DFT results

regular network O atom close to the interface of amorphous HfO2 on amorphous InGaZnO4, 5.6 Å into the amorphous HfO2 from interface 2, total charge +1, reaction: among the atoms of O-H, a step that breaks O-H and forms Zn-O, Hf-O, Hf-H and O-H by r2SCAN meta-GGA (remark: one path at one site in one model; a more direct path may be much lower; not checked against measurements) => forward energy barrier 1.11 eV, backward barrier 1.53 eV
a Si dangling bond (backed by two Si and one O) near the interface of SiO2 on Si(001), 1.2 Å into the Si from interface 1, total charge 0, reaction: Si-H + H′2 → Si-H′ + HH′ by r2SCAN meta-GGA (remark: one path at one site in one model; the same calculation in HSE06 missed its lab check) => forward energy barrier 2.07 eV, backward barrier 1.45 eV, ΔE_rxn 0.62 eV